Simulation summary

GGA-PBEsol run on CoFe2Ni5 (space group Cmmm) finished: net magnetization = 1.3 μB/atom
PBEsol+SOC run on RhSeSO8 (space group Cm) finished: maximum local spin moment = 0.516 μ_B, largest orbital moment magnitude on any atom = 0.009 μ_B